AgMg3, film, in (0001) orientation,, about 12 Å thick, with Cd for the outermost Ag | DFT-PBEsol | avg. NN distance r_NN: 3.006 Å | vertical distance between the top and bottom atoms: 10.06 Å | distance from a substituent to the closest unsubstituted atom of the slab: 3.058 Å
Ni3Pd2 in C2/m, (100) surface, 3.7 Å film | EAM (force field) | surface energy σ: 1.82 J/m2
CrGeTe3 in R-3, free-standing 2D crystal, 2 layers | DFT (r2SCAN) | magnetic moment per atom: 0.60 Bohr magnetons per atom
Al2As3Ga in Imm2, neutral Al vacancy (V_Al), 30-atom cell | DFT-PBEsol | average outward displacement of the defect's nearest neighbors: -0.256 Å | maximum host-atom displacement Δr_max: 0.302 Å
GeMoSi in I4mm, Bi atom occupying a Si lattice site (Bi_Si), 1 in 9 | DFT-PBEsol | electronic density of states near the Fermi level (within about 0.4 eV): 0.220 states/eV per atom
W2Se3Te in P3m1, neutral Te vacancy, 24-atom cell, from the pure elements | rev-vdW-DF2 | defect formation enthalpy ΔH_f: 2.03 eV
chalcostibite copper antimony disulfide in Pnma | PBEsol0 | calculated largest energy gap near the Fermi level: 2.213 eV | calculated occupied-unoccupied gap: 2.213 eV [experimental value: band gap 1.5 eV (direct, p-type)]
Ni4As3Se5 in R3, neutral As-on-Se antisite (site 3 of 3), 24-atom cell | WC | electronic density of states near the Fermi level (within about 0.4 eV): 0.503 states/eV per atom
MgCdS2 in P3m1 | DFT-PBE | calculated E_gap: 1.92 eV
Mo4SSe3Te4 in Pm | DFT (LDA) | calculated occupied-unoccupied gap: 0.187 eV
2H-germanium, (0001) surface, 6.7 Å film, hydrogen-capped | hybrid DFT (HSE06) | ionization potential (IP): 4.93 eV
niobium gallium carbide in P63/mmc, (10-10) surface, 10.7 Å film | DFT (LDA) | avg. NN distance r_NN: 2.269 Å | geometric slab thickness excluding atomic radii: 9.412 Å | separation of the closest pair of atoms: 2.087 Å
B4Ir6LuY in P6/mmm | DFT-PBE | cell length a: 5.423 Å | cell parameter along the c axis: 6.344 Å | calculated density: 15.01 g/cm^3 | avg. NN distance r_NN: 2.376 Å | average nearest-neighbor distance around B (CN = 6): 2.229 Å
NiPdPt2 in Pmmm, (110) surface, 4.5 Å film | DFT-PBE | avg. NN distance r_NN: 2.616 Å | geometric slab thickness excluding atomic radii: 2.428 Å | separation of the closest pair of atoms: 2.554 Å
HfMo2Si6 in C222, (001) surface, 13.0 Å film | optB88-vdW | work function φ: 4.50 eV
Si4TiW in F222 | DFT (LDA) | average volume per atom: 13.3 Å3/atom